Calculated properties

When ilmenite SnTiO3 is calculated with Boltzmann equation in r2SCAN+U+rVV10, the proportion of κ_lat due to intermode phonon tunnelling at 300 K (Boltzmann transport, r²SCAN+U) is 2.72 %, the mean fractional linewidth ⟨Γ/ω⟩ at T = 300 K from the r2SCAN+U phonon Boltzmann equation is 2.76 % and the κ_l,avg (300 K, phonon BTE, r2SCAN+U) is 11.84 W/m-K.
When V5CuO12 in C2, No. 5 is calculated with Boltzmann equation in r2SCAN+U, the proportion of κ_lat due to intermode phonon tunnelling at 300 K (Boltzmann transport, r²SCAN+U) is 42.05 % and the mean fractional linewidth ⟨Γ/ω⟩ at T = 300 K from the r2SCAN+U phonon Boltzmann equation is 5.90 %.
When ilmenite-type SnMnO3 in R-3, No. 148 is calculated with Boltzmann equation in r2SCAN+U, the proportion of κ_lat due to intermode phonon tunnelling at 300 K (Boltzmann transport, r²SCAN+U) is 3.60 % and the mean fractional linewidth ⟨Γ/ω⟩ at T = 300 K from the r2SCAN+U phonon Boltzmann equation is 1.91 %.
When perovskite YTiO3 in Pnma is calculated with Boltzmann equation in r2SCAN+U, the proportion of κ_lat due to intermode phonon tunnelling at 300 K (Boltzmann transport, r²SCAN+U) is 9.00 % and the mean fractional phonon linewidth ⟨Γ/ω⟩ at T = 300 K from r²SCAN+U is 2.0 %.
When ScTe2 in Immm, No. 71 is calculated with Boltzmann equation in r2SCAN+U+rVV10, the proportion of κ_lat due to intermode phonon tunnelling at 300 K (Boltzmann transport, r²SCAN+U) is 4.62 % and the mean fractional linewidth ⟨Γ/ω⟩ at T = 300 K from the r2SCAN+U phonon Boltzmann equation is 3.01 %.
When La5Mo2O12 in C2 is calculated with Boltzmann equation in r2SCAN+U, the proportion of κ_lat due to intermode phonon tunnelling at 300 K (Boltzmann transport, r²SCAN+U) is 10.51 % and the mean fractional linewidth ⟨Γ/ω⟩ at T = 300 K from the r2SCAN+U phonon Boltzmann equation is 2.82 %.
We ran Boltzmann equation in r2SCAN+U on MnB2O4 in P21/c and found that its proportion of κ_lat due to intermode phonon tunnelling at 300 K (Boltzmann transport, r²SCAN+U) is 26.00 % and its mean fractional linewidth ⟨Γ/ω⟩ at T = 300 K from the r2SCAN+U phonon Boltzmann equation is 1.70 %.
When Ti3GeO8 in C222, No. 21 is calculated with Boltzmann equation in r2SCAN+U+rVV10, the proportion of κ_lat due to intermode phonon tunnelling at 300 K (Boltzmann transport, r²SCAN+U) is 5.81 %, the lowest directional κ_L at 300 K (r2SCAN+U, phonon BTE) is 9.99 W/m-K, the κ_L,max/κ_L,min at 300 K from the r²SCAN+U phonon BTE is 1.49, the mean fractional linewidth ⟨Γ/ω⟩ at T = 300 K from the r2SCAN+U phonon Boltzmann equation is 2.21 % and the average lattice thermal conductivity at 300 K (dispersion-corrected r2SCAN+U) is 13.2 W/m-K.
We ran Boltzmann equation in r2SCAN+U on Mn2Ba3O8 in R-3m, No. 166 and found that its proportion of κ_lat due to intermode phonon tunnelling at 300 K (Boltzmann transport, r²SCAN+U) is 32.00 % and its mean fractional phonon linewidth ⟨Γ/ω⟩ at T = 300 K from r²SCAN+U is 7.2 %.
We ran Boltzmann equation in r2SCAN+U on Ba2Cu7(AsO4)6 in P-1 and found that its proportion of κ_lat due to intermode phonon tunnelling at 300 K (Boltzmann transport, r²SCAN+U) is 23.24 % and its mean fractional phonon linewidth ⟨Γ/ω⟩ at T = 300 K from r²SCAN+U is 2.7 %.
We ran Boltzmann equation in r2SCAN+U on CoSnB2O6 in R-3, No. 148 and found that its proportion of κ_lat due to intermode phonon tunnelling at 300 K (Boltzmann transport, r²SCAN+U) is 1.51 % and its mean fractional phonon linewidth ⟨Γ/ω⟩ at T = 300 K from r²SCAN+U is 0.9 %.
When spinel Ni2GeO4 is calculated with Boltzmann equation in r2SCAN+U, the proportion of κ_lat due to intermode phonon tunnelling at 300 K (Boltzmann transport, r²SCAN+U) is 1.48 % and the mean fractional phonon linewidth ⟨Γ/ω⟩ at T = 300 K from r²SCAN+U is 0.9 %.
When CdCuSrF7 in P21/c, No. 14 is calculated with Boltzmann equation in r2SCAN+U, the proportion of κ_lat due to intermode phonon tunnelling at 300 K (Boltzmann transport, r²SCAN+U) is 52.69 % and the mean fractional linewidth ⟨Γ/ω⟩ at T = 300 K from the r2SCAN+U phonon Boltzmann equation is 6.31 %.
We ran Boltzmann equation in r2SCAN+U on WLuO4 in P2/c, No. 13 and found that its proportion of κ_lat due to intermode phonon tunnelling at 300 K (Boltzmann transport, r²SCAN+U) is 4.53 % and its mean fractional linewidth ⟨Γ/ω⟩ at T = 300 K from the r2SCAN+U phonon Boltzmann equation is 2.08 %.
When Cu2Ca3O5 in Immm, No. 71 is calculated with Boltzmann equation in r2SCAN+U, the proportion of κ_lat due to intermode phonon tunnelling at 300 K (Boltzmann transport, r²SCAN+U) is 7.96 % and the mean fractional linewidth ⟨Γ/ω⟩ at T = 300 K from the r2SCAN+U phonon Boltzmann equation is 2.58 %.
When FeCaO2 in P-421m, No. 113 is calculated with Boltzmann equation in r2SCAN+U, the proportion of κ_lat due to intermode phonon tunnelling at 300 K (Boltzmann transport, r²SCAN+U) is 4.77 % and the mean fractional linewidth ⟨Γ/ω⟩ at T = 300 K from the r2SCAN+U phonon Boltzmann equation is 2.53 %.
We ran Boltzmann equation in r2SCAN+U+rVV10 on CoCu2TeO6 in I212121, No. 24 and found that its proportion of κ_lat due to intermode phonon tunnelling at 300 K (Boltzmann transport, r²SCAN+U) is 35.00 % and its mean fractional linewidth ⟨Γ/ω⟩ at T = 300 K from the r2SCAN+U phonon Boltzmann equation is 4.20 %.
When Cu5O2(AsO4)2 in P-1 is calculated with Boltzmann equation in r2SCAN+U, the proportion of κ_lat due to intermode phonon tunnelling at 300 K (Boltzmann transport, r²SCAN+U) is 18.00 % and the mean fractional linewidth ⟨Γ/ω⟩ at T = 300 K from the r2SCAN+U phonon Boltzmann equation is 4.00 %.
When Ta6Cu11O26 in P-1, No. 2 is calculated with Boltzmann equation in r2SCAN+U, the proportion of κ_lat due to intermode phonon tunnelling at 300 K (Boltzmann transport, r²SCAN+U) is 18.80 % and the mean fractional linewidth ⟨Γ/ω⟩ at T = 300 K from the r2SCAN+U phonon Boltzmann equation is 2.94 %.
We ran Boltzmann equation in r2SCAN+U on MoSi2O6 in C2/c, No. 15 and found that its proportion of κ_lat due to intermode phonon tunnelling at 300 K (Boltzmann transport, r²SCAN+U) is 9.35 % and its mean fractional phonon linewidth ⟨Γ/ω⟩ at T = 300 K from r²SCAN+U is 2.0 %.
When MnCaB2O5 in P21/c, No. 14 is calculated with Boltzmann equation in r2SCAN+U, the proportion of κ_lat due to intermode phonon tunnelling at 300 K (Boltzmann transport, r²SCAN+U) is 30.00 % and the mean fractional phonon linewidth ⟨Γ/ω⟩ at T = 300 K from r²SCAN+U is 2.7 %.
We ran Boltzmann equation in r2SCAN+U on Cu2BaO2 in I41/amd, No. 141 and found that its proportion of κ_lat due to intermode phonon tunnelling at 300 K (Boltzmann transport, r²SCAN+U) is 10.89 %, its κ_L,max/κ_L,min at 300 K from the r²SCAN+U phonon BTE is 1.30, its lowest directional κ_L at 300 K (r2SCAN+U, phonon BTE) is 2.23 W/m-K, its mean fractional linewidth ⟨Γ/ω⟩ at T = 300 K from the r2SCAN+U phonon Boltzmann equation is 4.30 % and its isotropically averaged lattice contribution to the thermal conductivity at 300 K (DFT+U, r2SCAN functional) is 2.68 W/m-K.
When braunite Mn7SiO12 is calculated with Boltzmann equation in r2SCAN+U, the proportion of κ_lat due to intermode phonon tunnelling at 300 K (Boltzmann transport, r²SCAN+U) is 32.88 % and the mean fractional linewidth ⟨Γ/ω⟩ at T = 300 K from the r2SCAN+U phonon Boltzmann equation is 2.41 %.
When Ag2CuFeO4 in P2/m is calculated with Boltzmann equation in r2SCAN+U, the proportion of κ_lat due to intermode phonon tunnelling at 300 K (Boltzmann transport, r²SCAN+U) is 1.00 % and the mean fractional phonon linewidth ⟨Γ/ω⟩ at T = 300 K from r²SCAN+U is 1.3 %.